Relaxed structures from a DFT study of a free-standing (011) film of 8 cation layers cut from polar orthorhombic (Pca21) ZrO2; polar axis c, with 1 × (3 O replaced by 2 N) on each face per 38 Å² cell

They can include metastable forms, forms that only their symmetry keeps from distorting, and reference structures, such as a clean host or a free molecule. Many lattices were held, and may come from another functional. Learned potentials proposed many of the starting structures, and made any amorphous part.

A film (4 N, 26 O and 16 Zr atoms), relaxed in r2SCAN+rVV10:
46
Lattice="5.2732 0 0 0 7.1749 0 0 0 27.4" pbc="T T F"
O 1.628 1.606 7.009
O 4.366 1.651 6.997
N 1.154 5.172 7.188
Zr 0.342 7.085 7.408
Zr 0.435 3.255 7.46
Zr 3.021 1.548 8.562
N 4.044 6.779 8.712
O 4.172 3.495 8.829
O 1.457 0.046 9.086
O 1.571 3.169 9.128
Zr 2.45 5.261 9.083
O 0.882 5.225 10.503
O 3.562 1.532 10.655
Zr 5.032 6.933 10.697
Zr 5.206 3.375 10.802
O 3.523 5.169 10.812
O 0.762 1.523 11.22
O 1.471 3.591 12.412
Zr 2.526 1.791 12.471
O 4.12 3.401 12.52
O 4.482 6.531 12.655
Zr 2.739 5.208 12.786
O 1.857 7.018 12.86
O 3.906 1.567 14.166
O 1.315 1.877 14.336
Zr 0.244 0.032 14.354
Zr 5.193 3.439 14.372
O 3.479 4.636 14.591
O 0.981 5.164 14.589
O 4.091 6.862 15.885
Zr 2.831 1.652 16.001
N 1.445 0.03 16.174
O 4.654 2.893 16.309
Zr 2.493 5.374 16.311
O 1.941 3.329 16.75
Zr 5.264 7.008 17.633
O 3.918 5.248 17.942
O 3.484 1.085 17.957
Zr 0.16 3.502 18.202
N 1.21 5.387 18.187
O 0.798 1.424 18.637
Zr 2.578 1.629 19.613
O 3.938 3.268 19.641
Zr 2.66 5.056 19.584
O 1.464 3.446 19.981
O 2.79 6.933 20.403

A film (4 N, 26 O and 16 Zr atoms), relaxed in r2SCAN+rVV10:
46
Lattice="5.2732 0 0 0 7.1749 0 0 0 27.5" pbc="T T F"
O 1.52 1.651 7.013
O 4.259 1.651 7.092
O 0.881 5.128 7.101
Zr 0.294 3.215 7.525
Zr 0.232 7.092 7.467
Zr 2.872 1.48 8.657
N 3.935 6.728 8.727
O 4.114 3.49 8.941
N 1.331 0.014 9.119
O 1.501 3.195 9.144
Zr 2.372 5.292 9.256
O 0.749 5.156 10.592
O 3.558 1.524 10.72
Zr 4.989 6.911 10.716
Zr 5.19 3.28 10.877
O 3.382 5.311 10.918
O 0.769 1.496 11.336
O 1.467 3.595 12.507
Zr 2.535 1.805 12.571
O 4.1 3.437 12.572
O 4.531 6.492 12.757
Zr 2.739 5.224 12.943
O 1.906 7.043 12.994
O 3.95 1.588 14.23
Zr 0.269 0.043 14.43
O 1.356 1.897 14.435
Zr 5.227 3.45 14.427
O 3.531 4.623 14.712
O 1.044 5.163 14.666
O 4.124 6.875 15.965
Zr 2.876 1.663 16.085
N 1.482 0.039 16.258
O 4.718 2.887 16.384
Zr 2.534 5.387 16.416
O 2.002 3.333 16.864
Zr 0.034 7.02 17.717
O 3.525 1.092 18.04
O 3.964 5.258 18.028
Zr 0.206 3.505 18.282
N 1.253 5.398 18.275
O 0.839 1.428 18.731
Zr 2.624 1.637 19.699
O 3.984 3.275 19.725
Zr 2.706 5.061 19.671
O 1.51 3.454 20.067
O 2.838 6.94 20.487

A film (4 N, 26 O and 16 Zr atoms), relaxed in r2SCAN+rVV10:
46
Lattice="5.2732 0 0 0 7.1749 0 0 0 27.8" pbc="T T F"
O 0.229 1.703 6.982
O 1.232 5.347 7.384
Zr 5.232 6.992 7.73
Zr 0.109 3.521 7.844
O 4.026 5.085 7.805
O 3.44 0.257 8.566
Zr 2.46 5.471 9.109
N 1.536 3.496 9.315
N 1.024 7.169 9.417
O 4.238 2.919 9.484
Zr 2.513 1.64 9.726
O 4.005 5.406 10.83
Zr 0.135 3.685 11.07
O 1.398 5.344 11.18
O 3.571 1.032 11.386
O 1.049 1.772 11.383
Zr 0.104 7.038 11.387
O 3.966 3.429 12.629
Zr 2.801 5.247 12.817
O 1.311 3.674 13.022
Zr 2.48 1.9 13.053
O 1.666 7.056 13.137
O 4.482 6.358 13.199
O 3.906 1.59 14.514
Zr 5.086 3.542 14.723
O 1.272 1.852 14.804
O 3.271 4.565 14.836
Zr 0.194 7.172 14.835
O 0.741 5.206 15.302
O 4.031 6.922 16.281
Zr 2.838 1.722 16.448
O 1.43 0.058 16.605
O 4.584 2.91 16.653
Zr 2.503 5.295 16.784
O 1.887 3.302 17.199
Zr 5.154 6.954 18.089
O 3.392 1.096 18.343
N 3.891 5.234 18.373
N 1.207 5.418 18.56
Zr 0.067 3.563 18.654
O 0.693 1.386 19.043
Zr 2.474 1.64 20.024
Zr 2.636 5.077 20
O 3.859 3.221 20.111
O 1.366 3.462 20.347
O 2.73 6.969 20.818
